Calculations on a C atom (in C2H5; bonded to 3 H and C) of reacted GaEt3 (split into C4H10Ga (on O) and C2H5 (on Zn)) on hydroxylated (0001) surface of wurtzite ZnO with 5.6 bridging OH groups per nm² (coverage = 0.92/nm2) with r²SCAN+rVV10 (remark: the slab has an unscreened polarization field; other products may be lower) yield a smallest bond length d(C–H) of 1.09 Å, a longest C-H bond distance of 1.10 Å, a bond length d(C-C) of 1.53 Å and a vertical distance above the highest heavy atom of the adsorbate-free surface of 1.5 Å.
With r²SCAN+rVV10, we obtain for a C atom (in C2H5Zn; bonded to 3 H and C) of the adsorbed product of the step ZnEt2 → ZnEt* + Et* on clean TiN(100) slab (coverage = 0.86/nm2) (remark: the product may have lower forms) a smallest bond length d(C–H) of 1.09 Å, a longest C-H bond distance of 1.11 Å, a bond length d(C-C) of 1.53 Å and a vertical distance above the highest heavy atom of the adsorbate-free surface of 3.0 Å.
With r²SCAN+rVV10, we obtain for a C atom (in C6H18N3Sn; bonded to 3 H and N; one of 6 alike) of reacted Sn(NMe2)4 (split into C6H18N3Sn (on Cu) and C2H6N (on Cu)) on Cu(100) (clean surface) (coverage = 0.99/nm2) (remark: other products may be lower) a smallest bond length d(C–H) of 1.09 Å, a longest C-H bond distance of 1.11 Å, a C-N bond distance of 1.45 Å and a vertical distance above the highest heavy atom of the adsorbate-free surface of 3.8 Å.
Calculations on a C atom (in C5H14NOSn; bonded to 3 H and N; one of 2 alike) of the adsorbed product of the step O-Sn(iPr)(NMe2)2* + H2O → O-Sn(iPr)(NMe2)(OH)* + HNMe2 (earlier: Sn(iPr)(NMe2)3 binds at O-H and loses NMe2 as HNMe2) on OH-terminated amorphous InGaZnO$_4$ (6.9 OH nm⁻²) (coverage = 0.86/nm2) with r²SCAN+rVV10 (remark: one small patch, and a learned potential made the glass; the surface is metastable, as it has a lower form; the product may have lower forms) yield a smallest bond length d(C–H) of 1.09 Å, a longest C-H bond distance of 1.10 Å, a C-N bond distance of 1.48 Å and a vertical distance above the highest heavy atom of the adsorbate-free surface of 1.3 Å.
With r²SCAN+rVV10, we obtain for a C atom (bonded to 3 H and N; one of 8 alike) of intact adsorbed Sn(NMe2)4 on dried amorphous SiO$_2$ surface with strained, exposed Si and a free OH density of 1.4 nm⁻² (coverage = 0.69/nm2) (remark: one small patch, and a learned potential made the glass; the surface is metastable, as it has a lower form) a smallest bond length d(C–H) of 1.08 Å, a longest C-H bond distance of 1.09 Å, a C-N bond distance of 1.49 Å and a vertical distance above the highest heavy atom of the adsorbate-free surface of 1.1 Å.
With r²SCAN+rVV10, we obtain for a C atom (in C11H24N3Zr; bonded to 3 H, N and Zr) of reacted ZrCp(NMe2)3 (turned into C11H24N3Zr (with H from the slab, on Hf and O)) on hydroxyl-covered monoclinic HfO$_2$(001) with a bridging OH density of 7.6 × 10¹⁴ cm⁻² (coverage = 0.95/nm2) (remark: other products may be lower) a smallest bond length d(C–H) of 1.09 Å, a longest C-H bond distance of 1.11 Å, a C-N bond distance of 1.47 Å, a C-Zr bond distance of 2.63 Å and a vertical distance above the highest heavy atom of the adsorbate-free surface of 1.5 Å.
With r²SCAN+rVV10, we obtain for a C atom (in C6H18N3Si; bonded to 3 H and N; 3.3 Å above the adsorbate-free surface's top heavy atom) of reacted SiH(NMe2)3 (split into C6H18N3Si (on Pd) and H (on Pd)) on Pd(111) (clean surface) (coverage = 0.95/nm2) (remark: other products may be lower) a smallest bond length d(C–H) of 1.09 Å, a longest C-H bond distance of 1.10 Å and a C-N bond distance of 1.45 Å.
Calculations on a C atom (bonded to 3 H and C; C-C 1.57 Å) of intact adsorbed ZnEt2 on AlN(0001), with three F for every four top Al atoms (coverage 1.00 per nm²) with r²SCAN+rVV10 (remark: the slab has an unscreened polarization field; at best metastable, as a reacted form is lower; a bond of the surface opens) yield a smallest bond length d(C–H) of 1.09 Å, a longest C-H bond distance of 1.10 Å and a vertical distance above the highest heavy atom of the adsorbate-free surface of 1.9 Å.